Li3AsO4 (#31) by r2SCAN -> theoretical density 3.20 g/cc, energy relative to competing phases -146 meV per atom, E_coh 4.46 eV/atom [measured: density = 3.07 g/cm³ (orthorhombic, 288 K)]
Sn2Cu4Sr (#140) by PBE -> theoretical density 7.20 g/cc, energy relative to competing phases 30 meV per atom, E_coh 3.37 eV/atom, DOS at E_F 0.31 per eV per atom